First-principles data

| Compound | Space group | Case | Theory | Remark | Computed band gap [eV] | experiment |
|---|---|---|---|---|---|---|
| ordered Zr0.25Ti0.75Si | Pm | shear strain of +1.8% between the [100] and [010] directions | optB88-vdW | - | 0.00 | - |
| ZrSnS3Se | P3m1 | - | optB86b-vdW | - | 0.52 | - |
| SiC | P63mc | +1% biaxial strain in (0001), no Poisson relaxation | HSE06@PBE | doubtful: the k-mesh, or the interpolation on it, may be too coarse | 2.86 | unstrained SiC (phase not stated): band gap 3.2 eV |
| ScInO3 | R3c | on the lattice of ScBiO3 | AM05 | - | 2.14 | - |
| Ti2PdAu | Pmm2 | - | GGA-PBEsol | - | 0.00 | - |
| ScGaN2 | P3m1 | on the lattice of ScAlN2 | HSE | - | 3.65 | - |
| ZnRh2O4 spinel | - | +2% biaxial strain in (001), no Poisson relaxation | GGA-PBE | - | 0.78 | unstrained ZnRh2O4 (normal spinel, Fd-3m): band gap 2.1 eV (approximate value, ligand-field gap) |
| Au2P3 | C2/m | at a pressure of 1.5 GPa | GGA-PBE | - | 0.00 | - |
| In4PAs3 | Pc | - | GGA-PBEsol | - | 0.00 | - |
| ZrSnSe4 | P-3m1 | in the VSnSe4 lattice | GGA-PBE | - | 0.00 | - |
| Ta2O5 | I4/mmm | - | HSE06@PBE | - | 3.46 | Ta2O5 (phase not stated): band gap 4.2 eV (300 K) |
| Mg2CdZn3O6 | Pmmm | biaxially strained by +0.8% in the (001) plane | revPBE | - | 1.11 | - |
| TiO2 | P3121 | biaxially strained by -2% in the (0001) plane | vdW-DF-C09 | - | 3.57 | unstrained TiO2 (phase not stated): band gap 3.03 eV (300 K) |
| ordered In0.5Al0.5P0.5Sb0.5 | Pmm2 | shear strain of +1.5% between the [010] and [100] directions | GW (G0W0 from PBE) | - | 0.58 | - |
| Sr2ScNbO6 | Amm2 | - | GGA-PBE | - | 1.65 | - |
| BiSbTe3 | - | ultrathin sheet | rev-vdW-DF2 | - | 0.86 | - |
| ZrTaTi2Si4 | Pmm2 | - | revTPSS | doubtful | 0.00 | - |
| Cd2AsBr | - | sheet, +2.4% uniaxial strain in its plane, at right angles to a shortest lattice vector, other dimensions held | GGA-PBEsol | - | 0.00 | - |
| LaMg2 | P63/mmc | - | r2SCAN+D3(BJ) | - | 0.00 | LaMg2 (C15, Fd-3m): band gap 0 eV (a metal, no gap) |
| ordered Ti0.5Hf0.5WSi2 | Pmm2 | +2.4% biaxial strain in (001), no Poisson relaxation | LDA | - | 0.00 | - |
| Mg3Al2O6 | R3m | biaxially strained by +0.8% in the (0001) plane | PBE+D3 | - | 3.59 | - |
| ordered Ga0.75Al0.25As | Amm2 | - | HSE | - | 1.35 | Ga0.75Al0.25As (alloy, F-43m): band gap 1.81 eV (film, 300 K, direct, reflectivity) |
| ordered W0.25Mo0.75S2 | P-6m2 | +1% biaxial strain in (0001), no Poisson relaxation | optB88-vdW | - | 0.77 | - |
| ordered Ta0.5Nb0.5N | P-62m | shear strain of +3% between the [1-100] and [0001] directions | GGA-PBE | - | 0.00 | - |